Simulation summary

Calculations on PbN2I2 (C2/m) with r²SCAN+rVV10 yield a mean electron mass of 0.44 electron masses.
Calculations on Fe4Se3Te (Amm2) with r²SCAN+rVV10 yield a mean electron mass of 3.30 electron masses.
Calculations on Cu2HoO4Y (P-3m1) with r²SCAN yield a mean electron mass of 0.81 electron masses.
With r²SCAN+rVV10, we obtain for K2Hf2S5 (C2/c) a mean electron mass of 1.40 electron masses.
Calculations on Ag2CaCoF6 (P21/c) with r²SCAN+U yield a mean electron mass of 0.52 electron masses.
With r²SCAN, we obtain for K2PO4 (P21/c) a mean electron mass of 26.00 electron masses.
Calculations on As2O8RbTa (C2/m) with r²SCAN yield a mean electron mass of 1.10 electron masses.
Calculations on Ba2O6RuTb (Fm-3m) with r²SCAN yield a mean electron mass of 0.85 electron masses.
Calculations on GaC3H7S2 (P-1) with r²SCAN+rVV10 yield a mean electron mass of 0.80 electron masses.
Calculations on Cl6ZnZr (P-31c) with r²SCAN+rVV10 yield a mean electron mass of 3.80 electron masses.
Calculations on HfK2Ni2Se4 (P-1) with r²SCAN yield a mean electron mass of 0.52 electron masses.
Calculations on CdF12Mg3Rb2 (R-3m) with r²SCAN yield a mean electron mass of 10.00 electron masses.
With r²SCAN+rVV10, we obtain for Ag6Se8TaV (P-4m2) a mean electron mass of 4.10 electron masses.
Calculations on Cs2RbI3 (P-3m1) with r²SCAN+rVV10 yield a mean electron mass of 0.35 electron masses.
Calculations on BiCs2F6Tl (Fm-3m) with r²SCAN yield a mean electron mass of 0.59 electron masses.
With r²SCAN+U, we obtain for NiO8P2Ti (P21/m) a mean electron mass of 13.00 electron masses.
With r²SCAN+rVV10, we obtain for LiP2Se6V (C2) a mean electron mass of 2.90 electron masses.
With r²SCAN+rVV10, we obtain for Cl4HK5 (Immm) a mean electron mass of 0.71 electron masses.
Calculations on Cl6Cs2GaK (Fm-3m) with r²SCAN+rVV10 yield a mean electron mass of 0.61 electron masses.
With r²SCAN, we obtain for Li2TaO3 (C2/m) a mean electron mass of 2.00 electron masses.
With r²SCAN+U+rVV10, we obtain for BaCl4Fe (I4122) a mean electron mass of 40.00 electron masses.
Calculations on Ba2Sb2Sn (Cmc21) with r²SCAN+rVV10 yield a mean electron mass of 0.31 electron masses.
With r²SCAN, we obtain for BaCs4F6 (R-3c) a mean electron mass of 0.51 electron masses.
With r²SCAN+rVV10, we obtain for CaK2Te4Th (P2/m) a mean electron mass of 0.75 electron masses.